Q: What does DFT (r2SCAN) give for Cs2ZrI3Cl3 [Fmm2]?
A: The volume per atom is 40 A^3/atom.

Q: What does MACE-MPA-0+D3(BJ) (machine-learned potential) give for CdAl2GeO6 [P-3m1]?
A: The volume per atom is 11 A^3/atom.

Task: estimate the DFT-PBEsol result for Rb8SeSTe2 [P2/m].
Answer: volume per atom 45 A^3/atom

Q: What does DFT (r2SCAN) give for Pd6BBi2 [Fm-3m]?
A: The volume per atom is 17 A^3/atom.

Q: What does DFT-PBEsol give for MnNi5 [Cmmm]?
A: The volume per atom is 11 A^3/atom.

Task: estimate the rev-vdW-DF2 result for ordered GaTe0.25S0.75 [C2/m] (P1 configuration, 44% heteroatomic pairs).
Answer: volume per atom 24 A^3/atom

Q: What does hybrid DFT (HSE06) give for Pb2Cr3As2O2 [I-4m2]?
A: The volume per atom is 17 A^3/atom.

Task: estimate the PET-OMat-S (machine-learned potential) result for YBiO4 [I41/amd].
Answer: volume per atom 16 A^3/atom